Calculated properties

Ni₈Ta₅ (No. 166), (10-11) slab, 4.1 Å thick film by r²SCAN+rVV10 => work function Φ 4.7 eV
Ni₄YAs₂ (No. 136), (0 0 1) slab, 5.6 Å thick film by PBEsol => work function Φ 4.2 eV
Ti3Ru3Ni2Al2 (Amm2), (010) surface, 8.3 Å film by HSEsol => work function Φ 4.7 eV
Fe4Rh5Cu (P4/mmm), (101) surface, 8.8 Å film by PBEsol => work function Φ 4.3 eV
Cr3C (Pnma), (010) surface, 16.5 Å film by HSE06 => work function Φ 4.3 eV
Ti₃Se₄ (No. 12), (0 1 0) slab, 8.7 Å thick film by PBEsol => work function Φ 4.4 eV
NbIr4Al5 (P4/mmm), (110) surface, 4.2 Å film by optB88-vdW => work function Φ 5.1 eV
CoAsS (Pmn21), (010) surface, 4.5 Å film by HSE06 (remark: doubtful) => work function Φ 4.7 eV
Ti7Nb3 (C2/m), (010) surface, 9.2 Å film by HSEsol => work function Φ 4.7 eV
ZrY₂P₃ (No. 139), (1 0 0) slab, 9.7 Å thick film by r²SCAN+SOC => work function Φ 3.6 eV
Cu₄Pd₄Mn (No. 139), (1 0 0) slab, 7.9 Å thick film by HSE06 => work function Φ 4.6 eV
CoZrSi (No. 62), (1 0 0) slab, 9.6 Å thick film by PBEsol => work function Φ 4.8 eV